compound & space group & method & result \\
\hline
rubidium calcium uranium bromide (RbCaUBr6) & #163 & r2SCAN+U & avg. Bader charge (Rb) 0.88 e; avg. Bader charge (Ca) 1.57 e; avg. Bader charge (U) 2.03 e; avg. Bader charge (Br) -0.75 e \\
Ca8AgIn2 intermetallic & #12 & r2SCAN meta-GGA & real part of the dielectric function at 633 nm -6.7; imaginary part of the dielectric constant at a wavelength of 633 nm 11 \\